Computed values

trigonal ordered Ti₁.₅Hf₁.₅C₂ (#156), in the unit cell of Ti₃V₃C₄ by DFT (PBEsol) => calculated band gap 0.00 eV
orthorhombic Ti₃Ta₂NbGe₄ (#38), ε_biax = +2% in the (001) plane by TPSS => calculated band gap 0.00 eV
orthorhombic CaPdAu (#74), in the unit cell of CaPdCu by DFT (PBEsol) => calculated band gap 0.00 eV
Cu2Bi2ZrO4Se2 (I4/mmm) by SCAN0 => calculated band gap 2.08 eV